r²SCAN+rVV10 run on Na3LiU3Se8 in R-3m finished: formation enthalpy = -1.48 eV per atom
r2SCAN run on Y3Zn2Si3 in Cmcm finished: real dielectric function ε_1(633 nm) = 6.3, imaginary part of the dielectric function at 633 nm = 15